First-principles data

| formula | symmetry | system | method | remark | Si-29 contact hyperfine constant [MHz] | axial component b of the ²⁹Si hyperfine tensor (A∥ = a + 2b) [MHz] |
|---|---|---|---|---|---|---|
| diamond cubic Si | Fd-3m | vacancy of Si next to interstitial Li, charge +1, spin 1, about Cs symmetry, nucleus: Si with 3 Si at 2.35 to 2.36 Å, 3.97 Å from the atom with the most spin | DFT-HSE06 | rough, as it's sensitive to the k-mesh; the isotropic part lacks core polarization | 18.6 | 10.2 |
| alpha-quartz silica | P3_221, no. 154 | N interstitial (N_i), charge -2, spin 1/2, about C1 symmetry, nucleus: Si with 4 O at 1.58 to 1.63 Å, 4.13 Å from the atom with the most spin | DFT-HSE06 | this charge is never the stable one; the isotropic part lacks core polarization | 1.21 | -0.14 |
| beta-Si3N4 | P63/m | interstitial N, charge -2, spin 1/2, about C1 symmetry, nucleus: Si with 5 N at 1.75 to 1.89 Å, 1.83 Å from the atom with the most spin | DFT-HSE06 | this charge is never the stable one; the isotropic part lacks core polarization | 11.7 | -2.65 |
| zinc-blende SiGe | F-43m | P on Si's site next to a vacancy of Si, an ordered alloy, charge 0, spin 1/2, about C1 symmetry, nucleus: Si with 4 Ge at 2.40 to 2.41 Å, 2.4 Å from the atom with the most spin | PBEsol on HSE06 geometries | the ground state is unsure; the isotropic part lacks core polarization | -9.75 | -3.97 |
| 4H-SiC | P63mc | interstitial H next to interstitial N, 4H polytype, charge +1, spin 1/2, about Cs symmetry, nucleus: Si with 1 N at 1.77 Å and 3 C at 1.82 to 1.88 Å, 1.77 Å from the atom with the most spin | PBEsol on HSE06 geometries | the isotropic part lacks core polarization | 8.26 | -0.08 |
| sinoite (disilicon dinitride oxide) | - | complex formed by an O-site vacancy and the H interstitial (V_O–H_i), charge -2, spin 1/2, about C1 symmetry, nucleus: Si with 1 H at 1.56 Å, 3 N at 1.89 to 2.03 Å and 1 Si at 2.29 Å, with the most spin | PBEsol on HSE06 geometries | the isotropic part lacks core polarization | -75.1 | -24.1 |